Computed values

[DFT (PBE)] MgIrAl₂ (Fm3̄m), neutral Ir antisite on the Al site (Ir(Al)), 32-atom cell, chemical potentials of the pure elements: defect formation energy = 0.69 eV
[PET-OMat-S (machine-learned potential)] Cu2O (P42/nnm), neutral O vacancy, under +0.8% of biaxial strain in the (001) plane, 24-atom cell, Cu-rich: defect formation energy = 0.94 eV
[revPBE+D3(BJ)] RbBSe₃ (P2₁/c) (remark: doubtful: it includes the strain energy of another functional's geometry): formation energy = -0.53 eV/atom
[DFT (PBEsol)] yttrium(III) phosphate, (100)-oriented film, ca. 10 Å thick, outermost oxygen exchanged for selenium: average distance from each atom to its closest neighbor = 1.743 Å, thickness between the outermost atoms = 10.81 Å, minimum distance d_min from a substitution site to any atom in the rest of the slab = 2.141 Å
[HSE06@PBE] Sn2S3Se (C2/m), sheet, 1 layer: VBM depth below vacuum = 6.69 eV
[DFT (PBEsol)] beta-Sn3N4 (P63/m) (remark: doubtful: the gap is so narrow that the bands may be crossed or inverted): calculated minimum direct energy gap = 0.105 eV; vs measured: Sn3N4 (γ, spinel, Fd-3m): band gap 1.55 eV
[DFT (PBE)] Y₂ScNbO₇ (Cm), (010) surface, slab thickness = 14.4 Å: VBM depth below vacuum = 5.46 eV
[HSE06@PBE] Hf2ZrS2Se4 (Cm), sheet, 1 layer: conduction band minimum below the vacuum level = 4.66 eV
[DFT (PBEsol)] Ta₃Nb₂WC₆ (P6̄2m): formation energy = -0.22 eV/atom
[PET-MAD-S 1.6 (machine-learned potential)] Ga2Al2SbAs3 (R3m) (remark: doubtful: the cell is unstable against strain in DFT): bulk elastic modulus = 62 GPa
[DFT (PBE)] CaN2 (I4/mmm) (remark: doubtful: it includes the strain energy of another functional's geometry): formation energy = -0.46 eV/atom
[MACE-MPA-0 (machine-learned potential)] ZnCdTiSnO₆ (R3): bulk elastic modulus = 66 GPa
[r2SCAN+rVV10] NbSiAs (P4/nmm), Nb-site Ta (Ta(Nb)), 1 out of 8 (remark: doubtful: it includes the strain energy of another functional's geometry): energy of substitution = 0.31 eV
[DFT (PBE)] CaLaCu₄Ge₄ (C2/m), (010) surface, slab thickness = 6.3 Å: specific surface energy = 1.15 J m⁻²
[DFT-LDA] chalcopyrite magnesium silicon diphosphide (I4̄2d), (110) surface, slab thickness = 4.1 Å: VBM depth below vacuum = 5.90 eV
[DFT (PBEsol)] Mg5Au (R32) (remark: doubtful): N(E) within ~0.4 eV of E_F = 0.344 states/eV per atom
[DFT-LDA] InGa₅As₂Sb₄ (P1), neutral Sb interstitial (Sbᵢ), 24-atom simulation cell: calculated electronic gap between occupied and empty levels = 0.000 eV
[PET-OMat-S (machine-learned potential)] Na₂CoRuO₄ (C2/m), (010) surface, slab thickness = 6.1 Å: specific surface energy = 1.13 J m⁻²
[DFT (PBE)] CoAgAs2 (P-3m1), (11-20) surface, 3.8 Å film: N(E) within ~0.2 eV of E_F = 0.775 states/eV per atom
[DFT (PBEsol)] AuIn₂ (P4/nmm), (100) surface, slab thickness = 3.5 Å: vacuum work function = 3.98 eV
[DFT (PBEsol)] CoCuO₄ (Cmmm), (100) surface, slab thickness = 9.1 Å: specific surface energy = 0.96 J m⁻²
[DFT (PBEsol)] ZrO2 (Pca21), (100) surface, 5.3 Å film (remark: doubtful: it includes the strain energy of another functional's geometry): specific surface energy = 1.27 J m⁻²; vs measured: ZrO2 (amorphous): mean surface energy 0.5 J/m² (surface in air, drop solution calorimetry)
[DFT (PBE)] CaAl₂PbSi (P3m1), (112̄0) surface, slab thickness = 6.5 Å (remark: doubtful: the gap is so narrow that the bands may be crossed or inverted): calculated minimum direct energy gap = 0.118 eV
[MACE-MPA-0 (machine-learned potential)] lanthanum ditelluride (Pma2), (100) surface, slab thickness = 15.8 Å (remark: doubtful): specific surface energy = 0.56 J m⁻²